First-principles data

When HfPtZn11 [C2/m] is calculated with DFT (r2SCAN), the hyperbolic spectral bandwidth Δ(ħω) is 0.00 eV and the average interband contribution to Im(ε) in the 800–2500 nm range is 49.
We ran DFT (r2SCAN) on trigonal BiNb₆S₈ [P3̄] and found that its volume is 18.2 Å³ per atom.
We ran hybrid DFT (HSE06) on rhombohedral Hg₂TeS [R3m] and found that its theoretical energy gap including spin-orbit interaction is 0.00 eV.
We ran DFT (r2SCAN) on orthorhombic Cu₆Zn₅Si [Cmmm] and found that its plasma frequency ωp is 7.65 eV, its √⟨v_F²⟩ is 11.8 ×10⁵ m/s, its ρ0 × λ is 10.3 ×10⁻¹⁶ Ω m², its min. plasma freq. is 6.99 eV, its plasma frequency along the direction where it is highest is 8.28 eV and its ρλ product along the best axis is 8.73 ×10⁻¹⁶ Ω m².
We ran DFT (r2SCAN) on tetragonal Mg₃₀ZnAlO₃₂ [P4/mmm] and found that its DOS at the Fermi level is 0.067 per eV per atom.
We ran r²SCAN+rVV10 on triclinic C₂₈H₂₆CuN₄O₆ [P1̄] and found that its onset of opposite-spin states below the top of the valence band is 0.79 eV and its opposite-spin CBM relative to the overall CBM is 0.79 eV.
We ran r²SCAN+rVV10 on monoclinic K₂PbBr₆ [P2₁/c] and found that its E above hull is 41 meV per atom, its atomization energy per atom is 2.76 eV/atom, its density is 4.30 g/cc and its formation energy with SOC is -1.201 eV/atom.
When tetragonal Cs₂WBr₂F₄ [I4/mmm] is calculated with r²SCAN+U+rVV10, the E above hull is 0.0 meV per atom and the density is 5.11 g/cc.
We ran r²SCAN+U on monoclinic PbCo₂(HPO₄)(PO₄)(OH)·H₂O [P2₁/m] and found that its magnetization is 0.18 T.
When trigonal AcMnAsO₆ [P312] is calculated with r²SCAN+U, the arsenic 4s occupation number per atom is 0.7, the barycentre of the filled part of the As 4s band referenced to the valence band edge Ev is -8.62 eV, the arsenic 4p occupation number per atom is 1.1, the barycentre of the filled part of the As 4p band referenced to the valence band edge Ev is -5.04 eV, the oxygen 2p occupation number per atom is 4.9 and the barycentre of the filled part of the O 2p band referenced to the valence band edge Ev is -2.30 eV.
When orthorhombic Pt₅Al₃ [Pbam] is calculated with DFT (r2SCAN), the DOS at the Fermi level is 0.29 per eV per atom.
We ran r²SCAN+U on monoclinic CeBrCl₂ [P2₁/m] and found that its magnetization is 0.10 T.
When LiAgPdF6 [P-31c] is calculated with DFT (r2SCAN), the valence-band separation Ev1 − Ev2 is 0.00 eV.
We ran r²SCAN+rVV10 on orthorhombic CsRbCdBr₄ [Ama2] and found that its electron m* (∥ c) is 0.46 m0, its electron m* (∥ a) is 0.48 m0 and its electron effective mass along the b axis is 0.50 m0.
We ran DFT (r2SCAN) on tetragonal NdTeF [P4/nmm] and found that its hole effective mass mh* in the (001) plane is 0.31 m0 and its mh* (∥ c) is 8.6 m0.
We ran DFT (r2SCAN) on tetragonal Cs₂RaAm₂O₇ [I4/mmm] and found that its electron effective mass is 3.90 m0.
We ran hybrid DFT (HSE06) on monoclinic Tl₂Ag₂HfSe₄ [C2/m] and found that its theoretical smallest valence-to-conduction band separation at the same k-point is 1.22 eV, its theoretical energy gap including spin-orbit interaction is 0.97 eV and its theoretical spin-orbit-corrected direct band-gap energy is 1.15 eV.
We ran r²SCAN + SOC on monoclinic palladium tetrachloride [C2/c] and found that its r²SCAN energy gap with spin-orbit interaction is 0.84 eV.
We ran r²SCAN+rVV10 shifted to the HSE06 gap on tetragonal NaScTe₄ [P4/nbm] and found that its theoretical absorption onset energy minus bandgap is 1.27 eV, its lowest photon energy with direct absorption coefficient α_dir ≥ 10 μm⁻¹ is 1.77 eV and its maximum theoretical PV efficiency for a 0.5-micrometer-thick absorber (direct absorption only) is 2.0 %.
We ran r²SCAN+rVV10 on orthorhombic Rb₂SrPbSb₂ [Ibam] and found that its Vzz(Rb) is -1.94 ×10²¹ V/m², its EFG asymmetry parameter η at the Rb site is 0.76, its modulus of the rubidium nuclear quadrupole coupling e²Qq/h is 6.27 MHz, its highest NQR transition frequency for Rb is 3.42 MHz, its Vzz(Sr) is 2.37 ×10²¹ V/m² and its EFG asymmetry parameter η at the Sr site is 0.39.
We ran DFT (r2SCAN) on MoMnAlC [P-3m1] and found that its average net Bader charge per Mo atom is 0.24 e, its average net Bader charge per Mn atom is 0.56 e, its average net Bader charge per Al atom is 0.60 e and its average net Bader charge per C atom is -1.39 e.
We ran DFT (r2SCAN) on orthorhombic ScPt₅ [Cmmm] and found that its C_abs/V of a small sphere in water (400–700 nm) is 12 μm²/μm³ and its C_abs/V of a small sphere in water (700–1350 nm) is 4.1 μm²/μm³.
When orthorhombic KV₂SbO₈ [Pnma] is calculated with DFT (r2SCAN), the electron effective mass along the b axis is 1.4 m0 and the electron m* (∥ a) is 11 m0.
When wurtzite cobalt(II) oxide [P6₃mc] is calculated with r²SCAN+U, the bulk modulus is 144 GPa. Experimentally, CoO (Fm-3m) has a bulk modulus of 183.3 GPa (298 K, adiabatic).
When monoclinic Ba₅Ga₂Bi₅ [C2/m] is calculated with r²SCAN+rVV10, the Vzz(Ga) is -4.58 ×10²¹ V/m², the EFG asymmetry parameter η at the Ga site is 0.07, the modulus of the gallium nuclear quadrupole coupling e²Qq/h is 18.9 MHz and the highest NQR transition frequency for Ga is 9.47 MHz.
We ran hybrid DFT (HSE06) on triclinic C₁₂H₂₄Ca₂CoN₆O₂₄ [P1̄] and found that its theoretical smallest valence-to-conduction band separation at the same k-point is 3.60 eV.
We ran r²SCAN+U on orthorhombic Ba₂CoTaO₆ [Immm] and found that its average net Bader charge per Ba atom is 1.59 e, its average net Bader charge per Co atom is 1.76 e, its average net Bader charge per Ta atom is 2.94 e and its average net Bader charge per O atom is -1.31 e.
When rhombohedral Cs₂HgWCl₆ [R3̄m] is calculated with r²SCAN+U+rVV10 shifted to the HSE06 gap, the theoretical absorption onset energy minus bandgap is 0.22 eV, the lowest photon energy with direct absorption coefficient α_dir ≥ 10 μm⁻¹ is 3.65 eV, the α_dir(589 nm) is 0.25 per μm and the maximum theoretical PV efficiency for a 0.5-micrometer-thick absorber (direct absorption only) is 14.6 %.
When trigonal TiCr₃Ge₂C₂ [P3m1] is calculated with DFT (r2SCAN), the elastic constant C11 is 213 GPa, the elastic constant C12 is 40.9 GPa, the elastic constant C13 is 47.2 GPa, the elastic constant C33 is 244 GPa, the elastic constant C44 is 101 GPa and the elastic constant C14 is -3.9 GPa.
We ran DFT (r2SCAN) on monoclinic AgIrS₂ [P2₁/m] and found that its density-of-states mass of conduction electrons is 1.1 m0, its conduction-band effective DOS at 300 K is 2.8e+19 per cm³, its energy separation between the two lowest conduction bands is 0.55 eV, its mh is 0.78 m0, its valence-band density-of-states effective mass is 3.3 m0 and its effective density of states in the valence band at 300 K is 1.5e+20 per cm³.
When monoclinic PbCo(SeO₄)₂ [C2/m] is calculated with r²SCAN+U shifted to the HSE06 gap, the lowest photon energy with direct absorption coefficient α_dir ≥ 1 μm⁻¹ is 4.61 eV, the theoretical absorption onset energy minus bandgap is 0.29 eV, the lowest photon energy with direct absorption coefficient α_dir ≥ 10 μm⁻¹ is 5.27 eV, the α_dir(589 nm) is 0.00 per μm and the maximum theoretical PV efficiency for a 0.5-micrometer-thick absorber (direct absorption only) is 0.0 %.
When rhombohedral K₄La₃InO₈ [R3̄m] is calculated with DFT (r2SCAN), the volume is 17.6 Å³ per atom.